[B2GP-PLYP-D3(BJ)//ωB97X-D3(BJ)] gas-phase dissociative electron attachment e⁻ + MgCp(SiH3) → Mg(SiH3)⁻ + Cp (remark: not checked against measurements): thermochemical threshold at 0 K = 2.51 eV
[transition-state theory on r2SCAN+rVV10] amorphous HfSiO4, reaction Hf-O + CH3OH → Hf-OCH3 + H-O of one molecule with one Hf-O bond, at one 2.11 Å bond picked as typical, with the attacked Hf bonded to 6 O, and the leaving O to 1 Si and 2 Hf at angles of 92° and 135° to the bond (remark: not checked against measurements; a learned potential made the glass; other bonds change too; may be several orders of magnitude too high; the search is unsure in glasses with a metal; the attacked bond doesn't fully break; no tunnelling or back reaction): lg k at 25 °C (rate constant k in s⁻¹, reactant molecule already beside the bond) = -4.7, log10 of the number of reactions per bond per second at 25 °C when equilibrated with the gas at 1 bar = -21.7